{"formula": "tetragonal BaAgSF", "sg": "P4/nmm", "case": "antisite S on the F sublattice", "xc": "r2SCAN with HSE06 band edges", "remark": "further charges may be stable", "emission width at 300 K (electron capture at charge 0) [eV]": 0.37}
{"formula": "monoclinic PdGeO₄", "sg": "C2/m", "case": "Ge vacancy defect", "xc": "r2SCAN+rVV10 with HSE06 band edges", "emission width at 300 K (hole capture at charge -1) [eV]": 0.35}
{"formula": "Mg3HgS4", "sg": "P-43m", "case": "Hg vacancy", "xc": "r2SCAN with HSE06 band edges", "remark": "further charges may be stable", "emission width at 300 K (electron capture at charge -1) [eV]": 0.42}
{"formula": "monoclinic Li₅TaO₅ (lithium tantalum oxide)", "sg": "C2/m", "case": "Ti dopant on a Ta site", "xc": "r2SCAN with HSE06 band edges", "emission width at 300 K (electron capture at charge 0) [eV]": 0.78}